Computed values

| Crystal | Symmetry | Theory | Result |
|---|---|---|---|
| orthorhombic MnNiMg14O16 | Pmmm, no. 47 | r2SCAN+U | per-axis rms displacement of Mg atoms from equilibrium at 298 K 0.064 Å; per-axis rms displacement of Ni atoms from equilibrium at 298 K 0.058 Å; per-axis rms displacement of Mn atoms from equilibrium at 298 K 0.061 Å; per-axis rms displacement of O atoms from equilibrium at 298 K 0.064 Å |
| Rb3PO4 | Pnma | r2SCAN | per-axis rms displacement of Rb atoms from equilibrium at 298 K 0.135 Å; per-axis rms displacement of P atoms from equilibrium at 298 K 0.099 Å; per-axis rms displacement of O atoms from equilibrium at 298 K 0.143 Å |